Calculated properties

Compound  System  Theory  Remark  Net Ni growth per cycle (100 °C) [atoms/nm²]
thermal ALD of Ni on Ni(111) from Ni(iPr-dad)2, then O₂, then H₂  doses: 10 Pa for 2 s then 100 Pa for 10 s then 100 Pa for 10 s, with 5 s purges, iPr-dad: 1,4-diisopropyl-1,4-diazabutadiene  a mean-field microkinetic model on r2SCAN+rVV10//rev-vdW-DF2 (worse than guessing on published processes)  this model missed its lab check; the model has no sink for the precursor's carbon, so any that stays limits growth; no growth of Ni, with solid C favoured; that may be false, as this functional puts deposition too far uphill  0.00